First-principles data

1. ZnO (P6$_{3}$mc), wurtzite structure, in tension along [10-10], other stresses relaxed: r²SCAN distance between the Zn-O neighbours that the load stretches most (at 0% tensile strain) 1.973 Å, distance between the Zn-O neighbours that the load stretches most (at 1% tensile strain) 1.975 Å, distance between the Zn-O neighbours that the load stretches most (at 2.5% tensile strain) 1.978 Å, distance between the Zn-O neighbours that the load stretches most (at 5% tensile strain) 1.985 Å, distance between the Zn-O neighbours that the load stretches most (at 7.5% tensile strain) 1.995 Å, distance between the Zn-O neighbours that the load stretches most (at 10% tensile strain) 2.007 Å